DFT results

Ca3Cd2Cu2As4 (P-3m1) by DSH => computed electronic band gap 0.97 eV
In2Al2NAs3 (Cm) by DFT (PBEsol) => computed electronic band gap 0.00 eV
ordered In0.5Ga0.5F3 (R-3) by RS-DDH+SOC => computed electronic band gap 9.78 eV
CsRbLiGaH6 (P3m1) by hybrid DFT (HSE06) => computed electronic band gap 2.43 eV
B3PAsSb (P3m1), at a pressure of 8 GPa by evGW@r2SCAN => computed electronic band gap 1.06 eV
TiNiAl2 (P4/mmm) by LAK => computed electronic band gap 0.00 eV
ScSbNi2O6 (R3), -0.5% (11-20) biaxial strain by PBEsol+DMFT (remark: not the ground state) => computed electronic band gap 3.93 eV
ordered Mg0.75Zn0.25O (P4/mmm) by vdW-DF-cx => computed electronic band gap 2.78 eV
Ti2GaAl3 (Cmmm) by DFT-LDA => computed electronic band gap 0.00 eV
MgScSn2 (P4/mmm) by hybrid DFT (HSE06) => computed electronic band gap 0.00 eV
Cs6OTe2 (Fm-3m) by DD-RSH-CAM => computed electronic band gap 2.93 eV
Sc4InSiC2 (P-6m2), on the lattice of Sc4InGeC2 by hybrid DFT (HSE06) => computed electronic band gap 0.00 eV
ordered SrGe0.5Si0.5N2 (I-4), at the lattice parameters of Ca2GeSiN4 by hybrid DFT (HSE06) => computed electronic band gap 5.05 eV
SrCuAsF (P4/nmm), shear strain of +3.38% between the [100] and [001] directions by DFT (PBEsol) => computed electronic band gap 0.00 eV
CoCN2 (P63/mmc) by vdW-DF2 => computed electronic band gap 0.00 eV
Zr3Pd4Sb4 (I-42m) by PBEsol+DMFT => computed electronic band gap 0.62 eV
Zr2HfNbSe8 (C2/m), +1% (100) biaxial strain by DFT-LDA => computed electronic band gap 0.00 eV
ordered Mg0.25Hg0.25Zn0.5S (R3m), +1.2% (0001) biaxial strain by TASK => computed electronic band gap 2.12 eV
CaAuSi3 (I4mm), at the lattice parameters of CaCuSi3 by rev-vdW-DF2 => computed electronic band gap 0.00 eV
ZrTi2Ni3Si3 (P3m1), +1.5% (0001) biaxial strain by TASK => computed electronic band gap 0.86 eV
ordered VW0.5Mo0.5 (Fm-3m) by OFR2 => computed electronic band gap 0.00 eV
TiPdNiGa (F-43m), at the lattice parameters of TiPdNiAl by hybrid DFT (HSE06) => computed electronic band gap 0.00 eV
ordered In0.25Ga0.75P0.75As0.25 (R3m), -1.5% (0001) biaxial strain by GW (G0W0 from HSE06) => computed electronic band gap 1.47 eV
Y2ScPt6Pd3 (C2/m) by WC => computed electronic band gap 0.00 eV